First-principles data

Q: What does PBEsol give for CoAg2 (I4/mmm)?
A: The net magnetization is 0.56 μB/atom.

Q: What does DSH give for orthorhombic HMnOI (Pmc2₁) (-3% biaxial strain in the (010) plane)?
A: The net magnetization is 0.00 μB/atom.